First-principles data

monoclinic YTiCu<sub>3</sub>Pd<sub>3</sub> (Pm, No. 6) by HSE12s → N(E) within ~0.4 eV of E<sub>F</sub> 0.446 states/eV per atom
orthorhombic Sc<sub>3</sub>CoAl<sub>5</sub> (Amm2, No. 38), Ir substituting for Co, 1 of 4 replaced by PBEsol → N(E) within ~0.4 eV of E<sub>F</sub> 0.534 states/eV per atom
tetragonal ordered Ag<sub>3</sub>In<sub>0.5</sub>Al<sub>0.5</sub> (P4/mmm, No. 123), neutral vacant Ag site (next to 8 Ag and 4 Al), 32-atom simulation cell by LDA → N(E) within ~0.4 eV of E<sub>F</sub> 0.328 states/eV per atom
tetragonal Y<sub>3</sub>Zn<sub>2</sub>Ga (P4/mmm, No. 123), neutral vacant Zn site, 24-atom simulation cell by PBEsol → N(E) within ~0.4 eV of E<sub>F</sub> 0.849 states/eV per atom
trigonal TlIrCrO<sub>6</sub> (P312, No. 149), neutral interstitial Cu, 27-atom simulation cell by r²SCAN-L (remark: doubtful) → N(E) within ~0.4 eV of E<sub>F</sub> 0.474 states/eV per atom, spin polarisation of the electronic states near the Fermi level 62.11 %, total spin magnetic moment of the cell 1.001 μB, largest atomic spin magnetic moment 2.132 μB
monoclinic Bi<sub>3</sub>SeS<sub>3</sub> (P2<sub>1</sub>/m, No. 11) by OFR2 → N(E) within ~0.4 eV of E<sub>F</sub> 0.263 states/eV per atom
Sr2Pd4BiSb (C2/c) by BEEF-vdW → N(E) within ~0.4 eV of E<sub>F</sub> 0.446 states/eV per atom
hexagonal La<sub>2</sub>RhSi<sub>3</sub> (P6/mmm, No. 191), Al substituting for Si, 1 of 12 replaced by HSE06 → N(E) within ~0.4 eV of E<sub>F</sub> 0.376 states/eV per atom
monoclinic Rh<sub>2</sub>Cu<sub>5</sub> (C2/c, No. 15) by mBEEF → N(E) within ~0.4 eV of E<sub>F</sub> 0.897 states/eV per atom
rutile VO<sub>2</sub> (P4<sub>2</sub>/mnm, No. 136), La substituting for vanadium, 1 of 8 replaced by HSE06 → N(E) within ~0.4 eV of E<sub>F</sub> 0.000 states/eV per atom, total spin magnetic moment of the cell 6 μB, largest atomic spin magnetic moment 1.631 μB
hexagonal TiTaAlN (P-6m2, No. 187), neutral vacant N site, 32-atom simulation cell by r²SCAN+SOC → N(E) within ~0.4 eV of E<sub>F</sub> 0.415 states/eV per atom
A15 Cr<sub>3</sub>Pt (Pm-3n, No. 223), Sn substituting for Pt, doped with 25% tin by HSE06 → N(E) within ~0.4 eV of E<sub>F</sub> 0.749 states/eV per atom
CaMg3Zn8 (Cm) by HISS → N(E) within ~0.4 eV of E<sub>F</sub> 0.250 states/eV per atom
orthorhombic HfW<sub>2</sub>RuO<sub>8</sub> (Cmm2, No. 35), Cl substituting for O (site 1 of 4), 1 of 16 replaced by PBEsol → N(E) within ~0.4 eV of E<sub>F</sub> 0.376 states/eV per atom
hexagonal Ti<sub>2</sub>TaB<sub>6</sub> (P6/mmm, No. 191), Ga substituting for B, 1 of 18 replaced by HSE06 → N(E) within ~0.4 eV of E<sub>F</sub> 0.193 states/eV per atom
CuHf2Bi3 (P-4m2), Ge substituting for Bi (8-fold site), 1 in 12 by MS1 → N(E) within ~0.4 eV of E<sub>F</sub> 0.590 states/eV per atom
rhombohedral Zr<sub>6</sub>BI<sub>12</sub> (R-3, No. 148), Pb substituting for Zr, 1 of 12 replaced by r2SCAN (remark: doubtful: the average over energy may be far from the value at the Fermi level itself, and can even change the other way) → N(E) within ~0.4 eV of E<sub>F</sub> 0.100 states/eV per atom
monoclinic LaPtGe<sub>2</sub> (P2<sub>1</sub>/m, No. 11) by PBEsol → N(E) within ~0.4 eV of E<sub>F</sub> 0.391 states/eV per atom
rhombohedral Ru<sub>3</sub>Co<sub>5</sub>Si<sub>8</sub> (R3, No. 146), neutral Ru-on-Co antisite (next to 7 Si), 32-atom simulation cell by r2SCAN → N(E) within ~0.4 eV of E<sub>F</sub> 0.249 states/eV per atom, spin polarisation of the electronic states near the Fermi level -20.75 %, total spin magnetic moment of the cell 7.002 μB, largest atomic spin magnetic moment 0.975 μB
cubic Se (Pm-3m, No. 221), substitutional I dopant, 1 of 32 replaced by LDA → N(E) within ~0.4 eV of E<sub>F</sub> 0.508 states/eV per atom
hexagonal Hf<sub>4</sub>GaGeC<sub>2</sub> (P-6m2, No. 187), Si substituting for C, 1 of 8 replaced by PBEsol → N(E) within ~0.4 eV of E<sub>F</sub> 0.339 states/eV per atom
Pd5AuIn6 (P2/m), neutral Pd vacancy (site 2 of 3), 24-atom cell by HSE06 → N(E) within ~0.4 eV of E<sub>F</sub> 0.273 states/eV per atom
orthorhombic Hf<sub>4</sub>SiN<sub>2</sub> (Cmcm, No. 63) by LDA → N(E) within ~0.4 eV of E<sub>F</sub> 0.374 states/eV per atom
monoclinic Ba<sub>2</sub>AgB<sub>2</sub>O<sub>6</sub> (C2/m, No. 12), Ge substituting for B, 1 of 6 replaced by r²SCAN+SOC (remark: doubtful: the average over energy may be far from the value at the Fermi level itself, and can even change the other way) → N(E) within ~0.4 eV of E<sub>F</sub> 0.127 states/eV per atom
rhombohedral ordered CoSe<sub>1.25</sub>S<sub>0.75</sub> (R3, No. 146) by LDA → N(E) within ~0.4 eV of E<sub>F</sub> 0.743 states/eV per atom
rhombohedral KCd<sub>4</sub>As<sub>3</sub> (R-3m, No. 166), S substituting for As (8-fold site), 1 of 12 replaced by r2SCAN → N(E) within ~0.4 eV of E<sub>F</sub> 0.111 states/eV per atom
filled beta-Mn-type Mo<sub>3</sub>Pd<sub>2</sub>N, O substituting for N, 1 of 4 replaced by HSE06 → N(E) within ~0.4 eV of E<sub>F</sub> 0.357 states/eV per atom
tetragonal Ag<sub>2</sub>Zn<sub>5</sub>Al (I4/mmm, No. 139) by r2SCAN → N(E) within ~0.4 eV of E<sub>F</sub> 0.276 states/eV per atom
Ir3CuZn4 (I4/mmm), Li substituting for Zn, 6.25% Li by PBEsol → N(E) within ~0.4 eV of E<sub>F</sub> 0.459 states/eV per atom
orthorhombic Sc<sub>3</sub>TiNi<sub>2</sub>Pd<sub>2</sub> (F222, No. 22) by r2SCAN → N(E) within ~0.4 eV of E<sub>F</sub> 0.798 states/eV per atom
trigonal NbMo<sub>3</sub>S<sub>2</sub>Se<sub>6</sub> (P3m1, No. 156), neutral Mo interstitial, 36-atom simulation cell by revTPSS → N(E) within ~0.4 eV of E<sub>F</sub> 0.262 states/eV per atom
Sc2IrInO8 (Cmmm), neutral O vacancy (next to 1 In, 1 Ir and 1 Sc), 24-atom cell by PBEsol → N(E) within ~0.4 eV of E<sub>F</sub> 0.472 states/eV per atom